We ran PBEsol on Cs2NaLiH4O4 in Cm (remark: doubtful: the cell and its end members may not have kept one structure) and found that its ΔH_mix relative to CsNaH2O2 (Pm) and CsLiH2O2 (Pm) is -2.471 meV/atom.